Q: What does scalar-relativistic LDA give for an isolated pair of neutral Zr and Sb atoms (lowest electronic state found, relative to the separate atoms) (remark: not checked against measurements)?
A: The interaction energy (1.4 Å apart) is 47.47 eV, the interaction energy (1.5 Å apart) is 31.32 eV, the interaction energy (1.6 Å apart) is 20.52 eV, the interaction energy (1.8 Å apart) is 6.902 eV, the interaction energy (2 Å apart) is -0.023 eV and the interaction energy (2.2 Å apart) is -3.131 eV.

Q: What does LAK on r2SCAN geometries give for a Ga atom (bonded to 5 O; to 4 O without the defect; 3.74 Å from the defect) at interstitial H (charge -1; as H on metal; nearest metals Ga at 1.7 Å, Ga at 1.8 Å, Ga at 3.2 Å, Ga at 3.3 Å and Ga at 3.6 Å) in non-crystalline Ga-Zn oxide of metal composition Ga:Zn = 2:1 (remark: such values missed their lab check; a learned potential made the glass; usually not the lowest form at this charge; includes a lasting rearrangement of the glass)?
A: The quadrupole coupling C_Q of ⁷¹Ga is 12.3 MHz.

Q: What does r2SCAN on HSE06 geometries give for N on O's site next to a vacancy of O in monoclinic ZrO2 (space group P21/c) (charge 0, spin 1/2, on the O site with 4 Zr at a mean 2.21 Å and the O site with 3 Zr at a mean 2.09 Å, about C1 symmetry, nucleus: Zr with 6 O at 2.08 to 2.28 Å and 1 N at 2.21 Å, 6.23 Å from the atom with the most spin) (remark: not checked against measurements)?
A: The quadrupole coupling eQVzz/h of ⁹¹Zr is -28.3 MHz.

Q: What does LAK on r2SCAN geometries give for an O atom (bonded to 3 Ga at 1.84 to 2.01 Å) (the lower in coupling of 2 such) in amorphous-phase Ga2O3 (defect-free, quenched sample 3) (remark: such values missed their lab check; a learned potential made the glass)?
A: The quadrupole coupling C_Q of ¹⁷O is 4.75 MHz.

Q: What does r2SCAN-D4/SMD//B3LYP-D4 give for NH3-assisted hydrolysis of the Si–O bond in the SiO2 cluster model Si(OH)2F-OSiH3 in aqueous solution (3 further explicit waters, etchant at 1 mol/L, associative path) (remark: this method missed its lab check)?
A: The Gibbs energy of the reactant complex relative to the separated reactants (25 °C) is -0.2 kJ/mol, the Gibbs energy of the first transition state relative to the separated reactants (Si-O forms and H transfer, 25 °C) is 34.3 kJ/mol, the Gibbs energy of the intermediate relative to the separated reactants (adduct, 25 °C) is 2.1 kJ/mol, the Gibbs energy of the second transition state relative to the separated reactants (Si-O breaks, 25 °C) is 33.7 kJ/mol and the Gibbs energy of the product complex relative to the separated reactants (25 °C) is -2.7 kJ/mol.

Task: estimate the binary-encounter-Bethe (BEB) theory on Hartree-Fock orbitals with an ωB97M-V threshold result for gaseous SbH(NHMe)2 (name: hydridobis(methylamido)antimony) (remark: not checked against measurements).
Answer: electron-impact ionization rate coefficient (Maxwellian electrons, kT = 2 eV) 9.3e-16 m³/s, electron-impact ionization rate coefficient (Maxwellian electrons, kT = 3 eV) 5.5e-15 m³/s, electron-impact ionization rate coefficient (Maxwellian electrons, kT = 5 eV) 2.8e-14 m³/s and electron-impact ionization rate coefficient (Maxwellian electrons, kT = 10 eV) 1.2e-13 m³/s

Task: estimate the CCSD(T)//ωB97X-D3(BJ) result for the gas-phase dissociative electron attachment e⁻ + Nb(NtBu)H2 → Nb(NtBu)H⁻ + H (remark: not checked against measurements; some of this molecule's thresholds have a large triples correction; a ground state's spin is unsure).
Answer: thermochemical threshold energy at 0 K 2.21 eV

Q: What does LAK on r2SCAN geometries give for an In atom (neighbours O at 2.06, 2.11, 2.15, 2.21, 2.21 and 2.57 Å; nearest metal In at 3.20 Å; 2.77 Å from the defect) at interstitial H (charge +1; as a hydroxyl; nearest metals In at 2.6 Å, In at 2.6 Å, In at 2.8 Å, In at 2.8 Å and In at 3.5 Å) in amorphous-phase In2O3 (remark: such values missed their lab check, which had only other elements; a learned potential made the glass; the sign means little, as η is near 1)?
A: The quadrupole coupling C_Q of ¹¹⁵In is 190 MHz and the field-gradient asymmetry η is 0.97.

Q: What does DFT (LDA) give for B3-type AlN with Sb at 25% cation-site occupancy (stress-free, one quasi-random Al36Sb12N48 cell) (remark: not checked against measurements)?
A: The lattice constant a is 4.531 Å.

Task: estimate the LAK on r2SCAN geometries result for a Ga atom (neighbours O at 1.82, 1.83, 1.84 and 1.88 Å; H at 2.08 Å; nearest metal Zn at 2.87 Å; 2.0 Å from the defect) at an O vacancy holding two H (charge +1; as two H on metals; the missing O was bonded to 2 Ga and 1 Zn; nearest metals Ga at 2.0 Å, Zn at 2.0 Å, Ga at 2.4 Å, Zn at 3.1 Å and Ga at 3.2 Å) in non-crystalline Ga-Zn oxide of metal composition Ga:Zn = 1:1 (remark: a learned potential made the glass; the structure isn't a minimum in HSE06; the isotropic part lacks core polarization; this form is never the stable one in HSE06).
Answer: isotropic ⁶⁹Ga hyperfine coupling -63.2 MHz, principal ⁶⁹Ga hyperfine value (smallest in size) -49.7 MHz, principal ⁶⁹Ga hyperfine value (middle in size) -67.9 MHz and principal ⁶⁹Ga hyperfine value (largest in size) -72.1 MHz

Task: estimate the HSE06 (relaxed in HSE06) result for interstitial O in a non-crystalline In-Ga-Zn mixed oxide (In:Ga:Zn = 1:4:1 by moles of metal) (at a site where it rests at charge 0 as a peroxide ion, with O bonded to Ga at 1.91 Å, Zn at 1.94 Å, and O bonded to Ga at 1.86 Å, In at 2.26 Å, Fermi level at the conduction band minimum, against ½O2) (remark: a learned potential made the glass; not checked against measurements, and a related check on crystals missed; one site in one model; includes a lasting rearrangement of the glass).
Answer: formation energy (charge 0) 1.00 eV

Task: estimate the r2SCAN+rVV10//rev-vdW-DF2 result for *CHCHC → *CHC + *CH on the Si-terminated (110) facet of Mo3Si (remark: not checked against measurements).
Answer: reaction energy (each species adsorbed separately) 1.03 eV

Q: What does transition-state theory on r2SCAN+rVV10 give for the reaction SiH2Cl2(g) → SiHCl2* + H* (dissociative adsorption) at the two atoms of the upper terrace's last dimer (bare Si and bare Si) on otherwise H-terminated Si(001)-(2×1) with rebonded SB steps (4.73 nm² cell) (remark: this method missed its lab check on barriers)?
A: The log10 of the rate constant of crossing the barrier in s⁻¹ (from the adsorbed state, 800 °C) is 10.5.

Task: estimate the r2SCAN+rVV10 result for tetragonal (P42/nmc) Hf0.5Zr0.5O2 with Ga on 6.25% of the cation sites and compensating vacancies on 1.56% of the O sites (clamped to the polar phase's (001) plane at -1% biaxial strain, in its own lowest orientation, one quasi-random Hf15Zr15Ga2O63 cell) (remark: not checked against measurements).
Answer: mean optical permittivity 4.86

Q: What does DLPNO-CCSD(T)/CBS//B3LYP-D4 plus ωB97M-V/SMD solvation give for aqueous-phase Ge–Cl scission of Ge(OH)3-Cl by HF (3 further explicit waters, etchant at 1 mol/L, associative path) (remark: this method missed its lab check)?
A: The Gibbs energy of the reactant complex relative to the separated reactants (25 °C) is 22.1 kJ/mol, the Gibbs energy of the first transition state relative to the separated reactants (Ge-F forms and H transfer, 25 °C) is 45.8 kJ/mol, the Gibbs energy of the first intermediate relative to the separated reactants (adduct, 25 °C) is 23.7 kJ/mol, the Gibbs energy of the second transition state relative to the separated reactants (H transfer, 25 °C) is 30.2 kJ/mol, the Gibbs energy of the second intermediate relative to the separated reactants (adduct, 25 °C) is 19.6 kJ/mol and the Gibbs energy of the product complex relative to the separated reactants (25 °C) is 21.9 kJ/mol.

Task: estimate the LAK on r2SCAN geometries result for an In atom (bonded to 4 O; to 5 O without the defect; 2.45 Å from the defect) at an O vacancy holding one H (charge +1; as H on metal; the missing O was bonded to 2 In and 2 Zn; nearest metals Zn at 1.8 Å, Zn at 2.3 Å, In at 2.5 Å, In at 2.6 Å and Zn at 2.8 Å) in non-crystalline In-Zn oxide of metal composition In:Zn = 1:3 (remark: such values missed their lab check, which had only other elements; a learned potential made the glass).
Answer: quadrupole coupling C_Q of ¹¹⁵In -152 MHz

Task: estimate the HSE06 at r2SCAN's lattice result for a vacancy of O next to interstitial H in wurtzite ZnO (space group P63mc) (charge +1, C3v symmetry, local vibrational mode: the 2nd highest of 2) (remark: the H fills the vacancy).
Answer: harmonic wavenumber (72-site cell, one k-point) 717 cm-1

Q: What does LAK on r2SCAN geometries give for an In atom (with a share of the trapped electrons; neighbours O at 2.13, 2.13, 2.22 and 2.31 Å; nearest metal Ga at 2.57 Å; 3.84 Å from the defect) at interstitial H (charge -1; as a hydroxyl; nearest metals Zn at 2.4 Å, Zn at 2.6 Å, Ga at 2.7 Å, In at 2.8 Å and In at 2.8 Å) in a-In–Ga–Zn–O with cation ratio In:Ga:Zn = 4:2:3 (remark: such values missed their lab check, which had only other elements; a learned potential made the glass; metals trap two of the electrons, and in HSE06 such forms are almost never as stable as charge +1)?
A: The quadrupole coupling C_Q of ¹¹⁵In is -400 MHz and the field-gradient asymmetry η is 0.85.

Task: estimate the r2SCAN+rVV10 result for atomic Cl adsorbed on fluorinated monoclinic HfO2(-111), with 18.3 F per nm² (coverage 0.76 per nm²) (remark: the surface is metastable, as it has a lower form; a bond of the surface opens).
Answer: net Bader charge on the adsorbate -0.02 e, vacuum level shift on adsorption 0.01 eV and magnitude of the adsorbate's Hirshfeld spin moment 0.83 μB

Q: What does LAK + Boltzmann transport with a constant mean free path give for Sc3NiC4 (space group No. 71) (r2SCAN structure, axes a < b < c) (remark: the same calculation in r2SCAN missed its lab check; the mean Hall coefficient's sign depends on the scattering that is assumed; so anisotropic that a polycrystal's value can lie far from the mean)?
A: The apparent carrier density from the size of the mean Hall coefficient at 295 K is 2.89 ×10²² cm⁻³ and the Hall mobility at 295 K per nm of mean free path is 0.695 cm²/(V s).

Task: estimate the ωB97M-V with measured sublimation enthalpies and rev-vdW-DF2's formation energy of the solid result for the reaction TiCpCl3(g) + 5 AlH3(N(CH3)3)(g) → Al3Ti(s) + AlCp(g) + AlCl3(g) + 5 N(CH3)3(g) + 15/2 H2(g) (remark: this method missed its lab check).
Answer: reaction enthalpy at 298 K 0.61 eV

Q: What does DFT-PBEsol give for t-ZrO2:Gd (P42/nmc) with 6.25% Gd on the cation sublattice and 1.56% charge-compensating V_O on the O sublattice (clamped to the polar phase's (111) plane at +2% biaxial strain, in its own lowest orientation, one quasi-random Zr30Gd2O63 cell) (remark: the same calculation in r2SCAN+rVV10 missed its lab check; the tetragonal cell is distorted, and is tetragonal only on average; functionals disagree widely)?
A: The mean static permittivity (at fixed strain) is 257.5, the static permittivity normal to the film (at fixed strain, with its fourfold axis at about 55° to the film's normal) is 29.8, the lowest principal static permittivity (at fixed strain) is 22.3, the middle principal static permittivity (at fixed strain) is 35.2 and the highest principal static permittivity (at fixed strain) is 714.9.

Q: What does ωB97M-V//PBE0-D3(BJ) give for the gas-phase reaction InH3 + H2S → InH2(SH) + H2 (remark: not checked against measurements; the barrier from the reactants' complex may be much higher)?
A: The activation enthalpy at 298 K (one step, from separated reactants) is 38.0 kJ/mol, the Gibbs energy of activation at 298 K and 1 bar (one step, from separated reactants) is 76 kJ/mol, the Gibbs energy of activation at 500 K and 1 bar (one step, from separated reactants) is 102 kJ/mol and the Gibbs energy of activation at 700 K and 1 bar (one step, from separated reactants) is 127 kJ/mol.

Task: estimate the HSE06 + Boltzmann transport with a constant relaxation time result for Pt5CdP (space group No. 123) (r2SCAN structure) (remark: the same calculation in r2SCAN missed its lab check on Hall coefficients for a constant mean free path; a component's sign depends on the scattering that is assumed).
Answer: ordinary weak-field Hall coefficient at 295 K (negative if electron-like) (field along a) 2.04 ×10⁻¹⁰ m³/C, ordinary weak-field Hall coefficient at 295 K (negative if electron-like) (field along c) 0.334 ×10⁻¹⁰ m³/C and ordinary weak-field Hall coefficient at 295 K (negative if electron-like) (averaged over directions) 1.47 ×10⁻¹⁰ m³/C